We ran DFT (r2SCAN) on monoclinic MgGa<sub>2</sub>SnN<sub>4</sub> [Pc, No. 7] and found that its mean atomic volume is 13 Å³/atom.
We ran DFT (r2SCAN) on monoclinic LiAg<sub>6</sub>Cd [C2/m, No. 12] and found that its bulk modulus B is 86 GPa.
When orthorhombic K<sub>2</sub>GeP<sub>2</sub> [Ibam, No. 72] is calculated with perturbation theory (r²SCAN), the ε<sub>∞</sub> used in AMSET is 5.4.
When rhombohedral CdGa<sub>4</sub>As<sub>4</sub>S [R3m, No. 160] (temperature: 300) is calculated with Boltzmann equation in the hybrid HSE06, the HSE06-BTE ⟨κ<sub>l</sub>⟩ at 300 K is 17.00 W/m·K, the smallest eigenvalue of κ<sub>lat</sub> (HSE06, phonon BTE, T = 300 K) is 10.24 W/m·K, the ratio of maximum to minimum directional lattice thermal conductivity at 300 K from the Boltzmann transport equation with HSE06 is 1.99, the phonon ⟨Γ/ω⟩ at 300 K (HSE06, BTE) is 0.68 % and the off-diagonal share of the lattice thermal conductivity at 300 K in an HSE06 BTE calculation is 0.63 %.
When hexagonal ScTiB<sub>4</sub> [P6/mmm, No. 191] is calculated with DFT (r2SCAN), the heat of formation is -1.0 eV per atom.
We ran hybrid DFT (HSE06) on tetragonal NdSeF [P4/nmm, No. 129] (remark: 4f levels left out) and found that its calculated smallest direct gap is 1.72 eV.
We ran DFT (r2SCAN) on tetragonal GdRh<sub>4</sub>B<sub>4</sub> (001) [P4<sub>2</sub>/nmc, No. 137] and found that its surface formation energy is 1.7 J/m2.
When monoclinic Cu<sub>2</sub>MgSiTeS<sub>3</sub> [Cm, No. 8] is calculated with DFT (r2SCAN), the magnetic moment is 0.0 μB/atom.